DFT results

V₃S₂ [I4/mmm, no. 139]
functional: rVV10
bulk modulus: 77 GPa

K2TeBr4 [I4/mmm]
functional: PET-MAD-S 1.6 (machine-learned potential)
bulk modulus: 12 GPa

Ba₂Ga₄TeSe₇ [Pm, no. 6]
functional: PET-OMat-S (machine-learned potential)
bulk modulus: 24 GPa

wurtzite-stannite ZnAg₂SiS₄
functional: PBEsol
bulk modulus: 71 GPa